DFT results

RPBE run on Bi₂CoAlO₆ [Pmm2] (remark: not the ground state) finished: net moment = 0.40 μB/atom